First-principles data

We ran PBEsol on Y8O5N (space group C222) (remark: doubtful: it relaxed to a cell whose proportions differ from the given one's by over 8%) and found that its mean atomic volume is 15.9 Å3/atom.